Simulation summary

- Ta2CrCu (space group P4/mmm): PBEsol Debye temperature derived from elastic moduli 252.0 K
- NaTaO2 (space group No. 194): vdW-DF-C09 Debye temperature derived from elastic moduli 536.4 K
- CdGeCl6 (space group No. 148): optB88-vdW Debye temperature derived from elastic moduli 249.5 K
- Fe3Ni (space group No. 65): EAM (force field) (remark: doubtful: it relaxed to a cell whose proportions differ from the given one's by over 8%) Debye temperature derived from elastic moduli 405.2 K
- Sr2CdZnO2S2 (space group P3m1): r²SCAN Debye temperature derived from elastic moduli 310.4 K
- Al3SbO7 (space group R3m): r²SCAN Debye temperature derived from elastic moduli 619.5 K
- NaLiV2S4 (space group P-3m1), on the lattice of NaLiTa2S4: HSE06 Debye temperature derived from elastic moduli 480.2 K
- CaSn2S3 (space group No. 164): WC Debye temperature derived from elastic moduli 324.6 K
- Hf2MoPt (space group No. 123): BEEF-vdW Debye temperature derived from elastic moduli 271.1 K
- Zr3TiSb2As2 (space group No. 187), P3m1 order with 15% unlike pairs: PET-MAD-S 1.6 (machine-learned potential) Debye temperature derived from elastic moduli 335.8 K
- CdHgZn2Se4 (space group Pm): PBEsol Debye temperature derived from elastic moduli 206.0 K
- LiGeBiSe3 (space group No. 156): r²SCAN Debye temperature derived from elastic moduli 186.6 K